First-principles data

bare monoclinic HfO2(-111), C atom (bonded to 3 H and C) of intact adsorbed BuSH, coverage 0.76 per nm² | r²SCAN ΔSCF on r²SCAN+rVV10 geometries (remark: not checked against measurements) | core-level C 1s binding-energy shift (relative to C bonded to 3 H and C in gaseous BuSH) -0.88 eV | initial-state part of the C 1s shift (relative to C bonded to 3 H and C in gaseous BuSH) 0.04 eV | final-state (screening) part of the C 1s shift (relative to C bonded to 3 H and C in gaseous BuSH) -0.92 eV
hydroxylated (001) surface of anatase TiO2 with 4.7 terminal OH groups per nm², C atom (in C2H3O2; bonded to 3 H and C) of the adsorbed product of the step OH* + AcOH → OAc* + H2O, surface coverage 0.78 nm⁻² | HSE06 ΔSCF on r²SCAN+rVV10 geometries (remark: not checked against measurements; the real surface's full reconstruction is left out; the product may have lower forms) | C 1s XPS chemical shift referenced to the C atom bonded to C and 3 H in the free AcOH molecule -1.06 eV